Calculated properties

| Crystal | Space group | Theory | Remark | Magnetic moment per atom [Bohr magnetons per atom] |
|---|---|---|---|---|
| MgGeTeO$_{6}$ | P312 | DFT (PBE) | - | 0.00 |
| Rb5Ni2Pd3F15 | R-3m | r2SCAN+U | - | 0.00 |
| Au3Pd4Ho | Pmmm, #47 | vdW-DF3-opt2 | 4f moments left out | 0.00 |
| elpasolite Cs$_{2}$NaScBr$_{6}$ | - | r2SCAN+rVV10 | - | 0.00 |
| Tm(OH)$_{3}$ | R3c | optB86b-vdW | 4f moments left out | 0.00 |
| Cs$_{2}$TeAt$_{6}$ | Fm-3m | r2SCAN+rVV10 | - | 0.00 |
| AgF$_{2}$ | Cmce | r2SCAN+rVV10 | - | 0.00 |
| NbReCl$_{6}$ | Fm-3m | DFT (r2SCAN) | - | 0.00 |
| KLiSi$_{2}$O$_{5}$ | P2$_{1}$ | DFT (PBE) | - | 0.00 |
| Bi2Sb4Te6Se3 | P-3m1 | r2SCAN+D4 | - | 0.00 |
| Mn$_{4}$FeIr$_{5}$ | P4/m | DFT (r2SCAN) | - | 0.00 |
| ScCo$_{4}$Pd | F-43m | DFT (r2SCAN) | - | 1.12 |
| BaZn$_{2}$(PO$_{4}$)$_{2}$ | P321 | DFT-LDA | - | 0.00 |
| Cs3Co2H9 | R3m | DFT (r2SCAN) | - | 0.00 |
| Sr2PbTeO6 | C2/m | DFT (r2SCAN) | - | 0.00 |
| Mn2Ni2Ga | R-3m | DFT (r2SCAN) | - | 0.00 |
| Ba$_{2}$Cr(BO$_{3}$)$_{2}$ | C2/m | r2SCAN+U | - | 0.00 |
| Cs$_{2}$Ti(TeO$_{3}$)$_{3}$ | P6$_{3}$/m | r2SCANh | - | 0.00 |
| MnHfTaO$_{6}$ | Fdd2 | DFT (PBE) | - | 0.00 |
| ordered Hf$_{0.5}$Ti$_{0.5}$O$_{2}$ | I4$_{1}$/a | DFT (PBE) | - | 0.00 |
| La$_{2}$RhO$_{4}$ | Cmce | DFT (r2SCAN) | the magnetic order is undecided | 0.14 |
| K2LiFe3Se4 | C2/m | DFT (r2SCAN) | - | 0.00 |
| Rb$_{2}$Te$_{2}$ | Immm | r2SCAN+rVV10 | - | 0.00 |
| CuS4 | P2 | DFT (PBE) | - | 0.00 |
| CsMnF$_{4}$ | P4/mbm | r2SCAN+U+rVV10 | - | 0.00 |
| Li$_{2}$MoO$_{3}$ | C2/m | DFT (r2SCAN) | - | 0.00 |
| KOs$_{2}$O$_{6}$ | Fd-3m | DFT (r2SCAN) | - | 0.00 |
| Rb$_{2}$AgRhBr$_{6}$ | P-3m1 | r2SCAN+rVV10 | - | 0.00 |
| LuPd$_{2}$Al | Pnma | DFT (r2SCAN) | - | 0.00 |
| CsHgSb | P-6m2 | r2SCAN+rVV10 | - | 0.00 |
| MgB2O4 | C2 | DFT (r2SCAN) | - | 0.00 |
| wurtzite MgTe | - | hybrid DFT (HSE06) | - | 0.00 |